DFT results

bare W(110), surface W atom (bonded to H and 10 W, and to Si of the adsorbate; level with the adsorbate-free surface's top heavy atom; one of 2 alike) beside reacted SiH3(NiPr2) (split into C6H16NSi (on W) and H (on W)), coverage 0.88 per nm² / RPBE ΔSCF on r2SCAN+rVV10 geometries (remark: its lab check passed, but had no case like this; other products may be lower) / W 4f7/2 binding energy (referenced to the Fermi level, calibrated to one measured line) 31.07 eV / XPS chemical shift of W 4f7/2 from the substrate component -0.32 eV